Simulation summary

Within r2SCAN, SnAl5Sr3Ba2 (P-6m2) is found to have a L* value of 77, a CIELAB a* of 3, a CIELAB b* of -1 and a CIELAB chroma C* of 3.
Within r2SCAN, Sn2Pd3 (Ibam) is found to have a L* value of 81, a CIELAB a* of 0.00, a CIELAB b* of 2 and a CIELAB chroma C* of 2.
Within r2SCAN, Sn4GaPd3Ba2 (P-4m2) is found to have a L* value of 80, a CIELAB a* of 1, a CIELAB b* of 17 and a CIELAB chroma C* of 17.
Within r2SCAN, Pd4BBi (C2/c) is found to have a L* value of 80, a CIELAB a* of -1, a CIELAB b* of 6 and a CIELAB chroma C* of 6.